Calculations on Pb substituting for As in La2AsTe [R-3m] (25% Pb) with DFT-r2SCAN yield a lattice constant a of 4.509 Å, a lattice constant c of 22.44 Å, a mean distance from the doped site to its 6 nearest neighbours of 3.173 Å and a change in volume per atom of 3.066 %.